First-principles data

| formula | symmetry | system | functional | result | experiment |
|---|---|---|---|---|---|
| AlTi2O4 | Fd-3m | - | PBEsol | atomic volume 10 Å3/atom | - |
| monoclinic Pr₂Sc₃S₆ | C2/m, no. 12 | - | r2SCAN | smallest principal plasma frequency ħω_p 3.66 eV; intermediate principal plasma energy normalized to the largest 0.84; solar absorptance of a flat surface 55 %; visible light transmittance of a film 200 nm thick 11 %; −Re(ε)/Im(ε) at a wavelength of 555 nm 0.00; reflectance at 555 nm 6 % | - |
| tetragonal ordered Mg₀.₅Hg₀.₂₅Cd₀.₂₅Se | I4̄2m, no. 121 | - | Boltzmann equation in r2SCAN+rVV10 | off-diagonal share of the lattice thermal conductivity at room temperature from r2SCAN Boltzmann transport 5.80 %; r2SCAN Boltzmann-transport lattice thermal conductivity anisotropy (highest/lowest direction) at room temperature 1.72; minimum principal component of κph(300 K) from the BTE at the r²SCAN level 1.28 W/m·K; mean ratio of phonon line width to phonon frequency at room temperature (DFT-BTE, r2SCAN) 2.54 %; direction-averaged lattice contribution to the thermal conductivity at room temperature from Boltzmann transport theory at the r2SCAN level 1.90 W/m·K | - |
| orthorhombic HgGaAsBr₂ | Fddd, no. 70 | - | HISS | calculated HISS band gap 2.76 eV; calculated HISS minimum direct gap minus fundamental gap 0.01 eV | - |
| beta-silicon nitride | - | (112̄0)-oriented surface | r2SCAN | surface energy γ 2.2 J m⁻² | Si3N4 (phase not stated): mean surface energy 1.8 J/m² (clean powder) |
| Sr2Nd4Y2Bi4O6Te | I4/mmm | - | r2SCAN | atomic volume 24 Å3/atom | - |
| monoclinic VBO₄ | P2/c, no. 13 | - | HSE06 | calculated energy band gap 4.5 eV | - |
| tetragonal MgNiGe | P4/nmm, no. 129 | - | PBEsol | net spin moment 0.0 Bohr magnetons per atom | - |
| tetragonal CuAu₃Ga₂Al₂Te₈ | P4̄, no. 81 | - | r2SCAN | mass density 6.61 g/cm3; signed distance to the hull of all other phases (positive above) 31 meV per atom; cohesive energy 3.14 eV atom⁻¹ | - |
| cubic BaSrZnMoO₆ | F4̄3m, no. 216 | gap: HSE06, wavelength: 248, period: 100, width: 30, height: 150 | Meep, on PBEsol with the gap of HSE06 | wire-grid polarizer extinction ratio at 248 nm 28.0 dB; 248 nm transmittance as a wire-grid polarizer 42 % | - |
| tetragonal scandium disilicate | P4₃2₁2, no. 96 | - | r2SCAN+rVV10 | formation energy from the elements -3.5 eV atom⁻¹ | - |
| triclinic Gd₃Au₅O₁₂ | P1̄, no. 2 | - | HSE06 | calculated energy band gap 3.1 eV | - |